Al₃N₂As in P3m1, #156 | r2SCAN | a: 3.317 Å | c-axis length: 8.612 Å | calculated density: 3.722 g/cc | avg. NN distance rNN: 1.979 Å